Calculations on trigonal tellurium (10-10)/tetragonal Ag2BaGeS4 (110) with r2SCAN+rVV10 yield an ideal work of separation of 0.485 J/m^2, a shortest film–substrate distance of 2.77 Å and an interface dipole potential of -0.120 eV.
With r2SCAN+rVV10, we obtain for kagome CoSn (10-10)/trigonal Ge2As2Te5 (0001) (remark: this method failed a lab check: work of separation) an ideal work of separation of 1.07 J/m^2.
Calculations on tetragonal tin (100)/δ-Ni2Si (001) with r2SCAN+rVV10 yield an ideal work of separation of 2.26 J/m^2, a shortest film–substrate distance of 2.57 Å and a work function difference (Sn minus Ni2Si) of -0.608 eV.
Calculations on rhombohedral LaCuO2 (01-12)/cubic barium stannate (100) with r2SCAN+rVV10 yield an ideal work of separation of 1.28 J/m^2, a shortest film–substrate distance of 2.08 Å and an interface dipole potential of -0.454 eV.
With r2SCAN+rVV10, we obtain for P63/mmc Mg3BN3(10-12) on P42/nmc HfO2(001), fit 2 an ideal work of separation of 1.92 J/m^2, a shortest film–substrate distance of 1.97 Å and an interface dipole potential of -0.433 eV.
With r2SCAN+rVV10, we obtain for CsCl-type HoHg (110)/γ-Sr2GeSe4 (100), coincidence cell 2 (remark: this method failed a lab check: work of separation) an ideal work of separation of 1.68 J/m^2.
Calculations on orthorhombic platinum dioxide (100)/tetragonal Ga2AsP (112) [zincblende (110)] with r2SCAN+rVV10 yield an ideal work of separation of 2.59 J/m^2, a shortest film–substrate distance of 1.83 Å and an interface dipole potential of 2.07 eV.
Calculations on P63/mmc Hf(10-11) on Fm-3m LaH2(110) with r2SCAN+rVV10 yield an ideal work of separation of 1.95 J/m^2, a shortest film–substrate distance of 2.05 Å and a work function difference (Hf minus LaH2) of 2.29 eV.
With r2SCAN+rVV10, we obtain for P-62m Yb3Si5(10-10) on R-3m Ge4As2Te7(0001) (remark: this method failed a lab check: work of separation) an ideal work of separation of 0.896 J/m^2.
Calculations on Pnma YScO3(100) on I-42d CuGaSe2(110) with r2SCAN+rVV10 yield an ideal work of separation of 1.13 J/m^2, a shortest film–substrate distance of 1.88 Å and an interface dipole potential of -1.26 eV.
With r2SCAN+rVV10, we obtain for cubic zinc selenide (110)/hexagonal tungsten diselenide (0001) an ideal work of separation of 0.241 J/m^2, a shortest film–substrate distance of 3.52 Å and an interface dipole potential of 0.0690 eV.
With r2SCAN+rVV10, we obtain for trigonal aluminum phosphate (0001)/rhombohedral calcium hexafluoroplatinate (01-12) an ideal work of separation of 1.27 J/m^2, a shortest film–substrate distance of 1.67 Å and an interface dipole potential of 1.82 eV.
Calculations on hafnium oxide (010) (Pbca)/c-BN (100) with r2SCAN+rVV10 yield an ideal work of separation of 5.46 J/m^2, a shortest film–substrate distance of 1.52 Å and an interface dipole potential of -3.29 eV.
Calculations on monoclinic niobium diantimonide (20-1)/fcc copper (110), coincidence cell 4 with r2SCAN+rVV10 yield an ideal work of separation of 2.16 J/m^2, a shortest film–substrate distance of 2.44 Å and a work function difference (NbSb2 minus Cu) of 0.295 eV.
With r2SCAN+rVV10, we obtain for P6/mmm YB2(10-10) on Pnma Pt3Ge2(100) an ideal work of separation of 4.73 J/m^2, a shortest film–substrate distance of 2.20 Å and a work function difference (YB2 minus Pt3Ge2) of -0.452 eV.
Calculations on cubic rhodium silicide (111)/titanium dioxide (110) (P42/mnm) with r2SCAN+rVV10 (remark: this method failed a lab check: work of separation) yield an ideal work of separation of 1.05 J/m^2.
With r2SCAN+rVV10, we obtain for tetragonal zirconium trialuminide (101)/rhombohedral RbTbS2 (10-14) (remark: this method failed a lab check: work of separation) an ideal work of separation of 1.03 J/m^2.
With r2SCAN+rVV10, we obtain for Fm-3m Au(110) on Pnma NdScO3(001) (remark: this method failed a lab check: work of separation) an ideal work of separation of 1.15 J/m^2.
Calculations on P63/mcm Zr5Si3(0001) on Fm-3m Au(111) with r2SCAN+rVV10 yield an ideal work of separation of 3.41 J/m^2, a shortest film–substrate distance of 2.51 Å and a work function difference (Zr5Si3 minus Au) of -2.51 eV.
Calculations on hexagonal tungsten diboride (0001)/hexagonal ruthenium (0001) with r2SCAN+rVV10 yield an ideal work of separation of 5.97 J/m^2, a shortest film–substrate distance of 2.50 Å and a work function difference (WB2 minus Ru) of -0.261 eV.
With r2SCAN+rVV10, we obtain for Immm RbO(001) on F-43m ZnTe(100), fit 2 an ideal work of separation of 0.246 J/m^2, a shortest film–substrate distance of 3.72 Å and an interface dipole potential of -1.89 eV.
With r2SCAN+rVV10, we obtain for tetragonal trinickel phosphide (110)/perovskite Ti3AlC (100) an ideal work of separation of 3.99 J/m^2, a shortest film–substrate distance of 1.94 Å and a work function difference (Ni3P minus Ti3AlC) of 0.482 eV.
Calculations on hexagonal LaZn5 (10-10)/L21 Co2MnAl (110) with r2SCAN+rVV10 yield an ideal work of separation of 3.42 J/m^2, a shortest film–substrate distance of 2.34 Å and a work function difference (LaZn5 minus Co2MnAl) of -0.518 eV.
With r2SCAN+rVV10, we obtain for P-62m Pd2Si(11-21) on R-3c Ba3W2O9(11-20) (remark: this method failed a lab check: work of separation) an ideal work of separation of 0.795 J/m^2.
Calculations on cubic niobium-tin (110)/cubic hafnium oxide (110), coincidence cell 2 with r2SCAN+rVV10 (remark: this method failed a lab check: work of separation) yield an ideal work of separation of 2.31 J/m^2.
With r2SCAN+rVV10, we obtain for cubic cadmium fluoride (111)/hexagonal molybdenum diselenide (0001) an ideal work of separation of 0.345 J/m^2, a shortest film–substrate distance of 2.95 Å and an interface dipole potential of 0.400 eV.
With r2SCAN+rVV10, we obtain for cubic yttrium dihydride (111)/cubic titanium carbide (100) an ideal work of separation of 2.04 J/m^2, a shortest film–substrate distance of 1.97 Å and a work function difference (YH2 minus TiC) of -1.64 eV.
Calculations on hexagonal indium nitride (0001)A/spinel zinc thioaluminate (111) with r2SCAN+rVV10 yield an ideal work of separation of 3.20 J/m^2 and a shortest film–substrate distance of 1.90 Å.
With r2SCAN+rVV10, we obtain for cubic iron(II,III) oxide (111)/hexagonal silver cobalt oxide (0001) (remark: this method failed a lab check: work of separation) an ideal work of separation of 1.63 J/m^2.
Calculations on fcc rhodium (100)/trigonal Ni2In3 (10-10) with r2SCAN+rVV10 yield an ideal work of separation of 3.77 J/m^2, a shortest film–substrate distance of 2.52 Å and a work function difference (Rh minus Ni2In3) of 0.886 eV.
Calculations on P4/mmm Sr2Nb5O9(001) on I-4 Zr3Te(100) with r2SCAN+rVV10 yield an ideal work of separation of 2.25 J/m^2, a shortest film–substrate distance of 2.23 Å and a work function difference (Sr2Nb5O9 minus Zr3Te) of -0.631 eV.
With r2SCAN+rVV10, we obtain for cubic scandium monosulfide (100)/tetragonal tungsten monoboride (001) an ideal work of separation of 1.93 J/m^2, a shortest film–substrate distance of 2.31 Å and a work function difference (ScS minus WB) of -1.90 eV.